Computed values

Calculations on NaAgBi [P6_3/mmc] with DFT-r2SCAN yield a magnetization M of 0.0 μ_B/atom.
Calculations on Lu3Sn2Ge3 [Cmcm] with r²SCAN+rVV10 yield a magnetization M of 0.0 μ_B/atom.
Calculations on Ta2BSe2 [R-3m] with r²SCAN+rVV10 yield a magnetization M of 0.0 μ_B/atom.
With DFT-PBEsol, we obtain for IrPt2Be2Zn [P4/mmm] a magnetization M of 0.0 μ_B/atom.
Calculations on Sr3BiBr3 [Pm-3m] with DFT-r2SCAN yield a magnetization M of 0.0 μ_B/atom.
Calculations on Sr4SnS5 [Imm2] with DFT-HSE06 yield a magnetization M of 0.0 μ_B/atom.
With DFT-r2SCAN, we obtain for SrAg2 [Imma] a magnetization M of 0.0 μ_B/atom.
Calculations on DyPd3Be2 [P6/mmm] with DFT-r2SCAN (remark: 4f moments left out) yield a magnetization M of 0.0 μ_B/atom.
Calculations on Li2AuBi [F-43m] with r²SCAN+rVV10 yield a magnetization M of 0.0 μ_B/atom.
Calculations on BiO [R-3m] with r²SCAN+rVV10 yield a magnetization M of 0.0 μ_B/atom.
With DFT-r2SCAN, we obtain for Au2SiP2 [I-42d] a magnetization M of 0.0 μ_B/atom.
Calculations on KInO2 [R-3m] with r²SCAN+rVV10 yield a magnetization M of 0.0 μ_B/atom.
Calculations on SrIBrF [C2/m] with DFT-r2SCAN yield a magnetization M of 0.0 μ_B/atom.
With DFT-r2SCAN, we obtain for Pt7Zn [Fm-3m] a magnetization M of 0.0 μ_B/atom.
Calculations on jacutingaite-type HgPd2Se3 with r²SCAN+rVV10 yield a magnetization M of 0.0 μ_B/atom.
With r²SCAN+rVV10, we obtain for Na2Li(SH)3 [Cm] a magnetization M of 0.0 μ_B/atom.